DFT results

| Crystal | Space group | Functional | Remark | Result |
|---|---|---|---|---|
| orthorhombic Be1 O3 Zn2 | No. 44 | r2SCAN | - | bulk/shear modulus ratio 2.56; v_l 6.97 km s⁻¹; S-wave velocity V_S 3.53 km s⁻¹; Debye-averaged speed of sound 3.96 km s⁻¹; T_D 549 K; minimum lattice thermal conductivity κ_min 1.7 W m⁻¹ K⁻¹ |
| Sr2PaScSb4 | P2/m | r2SCAN shifted to the HSE06 gap + spin-orbit coupling | - | n_∞ 4.05; ε_∞ 16.4; index of refraction at 589 nm 3.26; long-wavelength birefringence 0.504; 589 nm birefringence 0.351; direct absorption edge (α = 1 μm⁻¹) 0.67 eV |
| tetragonal LaCuOSe (lanthanum copper oxyselenide) | No. 129 | r2SCAN | - | electron effective mass in the ab plane 0.43 mₑ; electron effective mass m_e* along the c direction 3.7 mₑ |
| Zr3Fe2In3 | P-62m | r2SCAN | - | N_4d(E_F) of Zr in states/(eV·Zr atom) 0.47; N_3d(E_F) of Fe in states/(eV·Fe atom) 0.46; N_5s(E_F) of In in states/(eV·In atom) 0.022; N_5p(E_F) of In in states/(eV·In atom) 0.18 |
| orthorhombic Ca3 In4 Mg4 | No. 71 | r2SCAN | - | average net Bader charge per Ca atom 1.36 e; average net Bader charge per Mg atom 1.31 e; average net Bader charge per In atom -2.33 e |
| tetragonal Eu1 Ge2 N4 Sr1 | No. 82 | r2SCAN | - | NN Ge–N separation 1.87 Å; NN Eu–N separation 2.57 Å; NN Sr–N separation 2.58 Å |
| orthorhombic Ag1 Ce1 Rb1 Se3 | No. 63 | r2SCAN+rVV10 | - | n(Rb 4p) per atom summed over filled states 6.0; occupied Rb 4p band center relative to the valence band maximum -10.37 eV; n(Ag 4d) per atom summed over filled states 9.8; occupied Ag 4d band center relative to the valence band maximum -3.64 eV; n(Ce 5d) per atom summed over filled states 2.2; n(Ce 4f) per atom summed over filled states 1.1 |
| monoclinic Ba3 Zn5 | No. 12 | r2SCAN | - | electronic DOS at the Fermi energy 0.57 per eV per atom |
| monoclinic Br4 Mg1 Na1 Rb1 | No. 11 | r2SCAN+rVV10 | - | effective mass of electrons 0.36 mₑ |
| Ca4In2N | I41/amd | r2SCAN | - | plasma energy 2.55 eV; root-mean-square Fermi velocity 4.51 ×10⁵ m/s; ρλ 36.6 ×10⁻¹⁶ Ω m²; lowest Drude plasma frequency 1.44 eV; ω_p,max 2.95 eV; ρλ product along the best axis 27.0 ×10⁻¹⁶ Ω m² |
| tetragonal ordered Cs1.5K0.5Te | No. 115 | r2SCAN+rVV10 shifted to the HSE06 gap | - | n_∞ 1.90; ε_∞ 3.62; index of refraction at 589 nm 2.02; long-wavelength birefringence 0.001; 589 nm birefringence 0.002; direct absorption edge (α = 1 μm⁻¹) 3.05 eV |
| monoclinic As4 Fe3 Pt1 | No. 6 | r2SCAN | - | average Bader volume of Fe 11.0 Å3; average Bader volume of Pt 18.3 Å3; average Bader volume of As 17.9 Å3 |
| rhombohedral Ba3 La4 O9 | No. 146 | r2SCAN | - | r²SCAN bandgap excluding SOC 3.33 eV |
| monoclinic Au1 Mo1 V1 | No. 12 | r2SCAN | - | C46 -4.7 GPa |
| tetragonal In1 Mg2 Rh2 Sc5 | No. 127 | r2SCAN | - | real permittivity ε′ at 633 nm -1.4; imaginary permittivity ε″ at 633 nm 15 |
| monoclinic Br4 In1 K1 Tl2 | No. 10 | r2SCAN + spin-orbit coupling | - | SOC-induced valence-band spin splitting 0.00 meV; spin-splitting coefficient α_VB 0.00 eV Å; CB spin splitting 0.00 meV; conduction-band spin-splitting coefficient α 0.00 eV Å |
| trigonal As2 Ba1 Pt2 Pu1 | No. 164 | HSE06 | - | calculated bandgap energy 0.00 eV |
| Pr6Si4S17 | P-1 | HSE06 | 4f levels left out | calculated bandgap energy 3.47 eV |
| tetragonal Ag4 Mg3 Zn4 | No. 139 | r2SCAN | - | n(Ag 4d) per atom summed over filled states 9.9; centroid of the occupied Ag 4d PDOS (E_F = 0) -5.50 eV; n(Zn 3d) per atom summed over filled states 10; centroid of the occupied Zn 3d PDOS (E_F = 0) -7.82 eV |
| hexagonal As1 C2 Si1 V4 | No. 187 | r2SCAN | - | n(As 4s) per atom summed over filled states 1.6; centroid of the occupied As 4s PDOS (E_F = 0) -12.15 eV; n(As 4p) per atom summed over filled states 3.6; centroid of the occupied As 4p PDOS (E_F = 0) -4.54 eV |
| orthorhombic TcBr4 (technetium tetrabromide) | No. 61 | r2SCAN+rVV10 | - | calculated minimum direct band gap 1.45 eV |
| hexagonal Ge3 Hf5 | No. 193 | r2SCAN | - | average Bader volume of Hf 16.4 Å3; average Bader volume of Ge 23.2 Å3 |
| tetragonal Co1 La2 Sn1 Y1 | No. 123 | r2SCAN | - | real permittivity ε′ at 633 nm 2.7; imaginary permittivity ε″ at 633 nm 17 |
| monoclinic Na2 Pu1 Se3 | No. 12 | r2SCAN+rVV10 | - | density of states effective mass for electrons 9.2 mₑ; effective conduction band density of states (300 K) 7e+20 per cm³; spacing of the two lowest conduction bands in the spin channel of the CBM 0.00 eV; m_h* 2.1 mₑ; density of states effective mass of holes 4.0 mₑ; hole effective density of states (Nv) at 300 K 2e+20 per cm³ |
| orthorhombic Cu1 Mg14 O16 Zn1 | No. 47 | r2SCAN shifted to the HSE06 gap | - | direct absorption edge (α = 1 μm⁻¹) 3.07 eV; calculated E_onset − E_g 0.01 eV; direct absorption edge (α = 10 μm⁻¹) 3.08 eV; α at 589 nm (direct transitions only) 0.00 per μm; photovoltaic efficiency limit of a 0.5 μm film from direct optical transitions 2.6 % |
| tetragonal Ca1 F6 Li1 Rb2 | No. 123 | r2SCAN | - | V/N 15.8 Å3/atom |
| KYbS2 | R-3m | HSE06 | - | calculated minimum direct band gap 2.24 eV |
| orthorhombic Ga6 Rh1 Ti5 | No. 71 | r2SCAN | - | electronic DOS at the Fermi energy 0.67 per eV per atom |
| Cu5O2(AsO4)2 | P-1 | r2SCAN | - | density of states effective mass for electrons 3.0 mₑ; effective conduction band density of states (300 K) 1.3e+20 per cm³; spacing of the two lowest conduction bands in the spin channel of the CBM 0.16 eV; m_h* 5.1 mₑ; density of states effective mass of holes 5.8 mₑ; hole effective density of states (Nv) at 300 K 3.5e+20 per cm³ |
| tetragonal Sc5 Zr4 | No. 139 | r2SCAN | - | N_3d(E_F) of Sc in states/(eV·Sc atom) 0.83; N_4d(E_F) of Zr in states/(eV·Zr atom) 1.15 |
| matlockite-type samarium oxychloride | - | r2SCAN | - | compression modulus 86 GPa |
| tetragonal Ag2 Al1 Sn1 Te4 | No. 82 | r2SCAN+rVV10 | - | plasma energy 1.60 eV; root-mean-square Fermi velocity 2.33 ×10⁵ m/s; ρλ 48.7 ×10⁻¹⁶ Ω m²; lowest Drude plasma frequency 1.17 eV; ω_p,max 1.77 eV; ρλ product along the best axis 40.7 ×10⁻¹⁶ Ω m² |